Calculated properties

crystal & space group & system & method & remark & result \\
\hline
ScFe₄P₂ & P4₂/mnm, tetragonal & Cu at the Fe position (Cu_Fe), 1 in 16 & PBEsol & - & DOS near E_F (about ±0.4 eV) 0.894 states/eV per atom; spin polarisation near the Fermi level -7.08 %; cell spin magnetic moment 11.83 Bohr magnetons; maximum local spin moment 1.507 Bohr magnetons \\
TiPtCu₄ & F4̄3m, cubic & Sc at the Ti position (Sc_Ti), 1 in 4 & PBEsol & - & DOS near E_F (about ±0.4 eV) 0.505 states/eV per atom \\
Ga₂NAs & Pm, monoclinic & neutral As vacancy (V_As) (site 3 of 3), 24-atom cell & r²SCAN & - & DOS near E_F (about ±0.4 eV) 0.128 states/eV per atom \\
Hf₄NbCN₄ & Cm, monoclinic & neutral Nb on the Hf site (Nb_Hf) (site 4 of 4), 30-atom cell & optB88-vdW & - & DOS near E_F (about ±0.4 eV) 0.308 states/eV per atom \\
Ta₅Mo₄ & P3̄m1, trigonal & W at the Mo position (W_Mo) (next to 8 Ta), 1 in 16 & HISS & - & DOS near E_F (about ±0.4 eV) 0.641 states/eV per atom \\
Ti₂InN & R3m, rhombohedral & O at the N position (O_N), 1 in 7 & r²SCAN & doubtful: the average over energy may be far from the value at the Fermi level itself, and can even change the other way & DOS near E_F (about ±0.4 eV) 0.505 states/eV per atom \\
Co₂Al₃ & I4/mmm, tetragonal & Zn at the Co position (Zn_Co), 1 in 10 & r²SCAN & - & DOS near E_F (about ±0.4 eV) 0.251 states/eV per atom; spin polarisation near the Fermi level 12.39 %; cell spin magnetic moment 6.05 Bohr magnetons; maximum local spin moment 0.915 Bohr magnetons \\
In₃S₄ & P1̄, triclinic & neutral interstitial B atom (Bᵢ), 35-atom cell & HSE06 & - & DOS near E_F (about ±0.4 eV) 0.112 states/eV per atom \\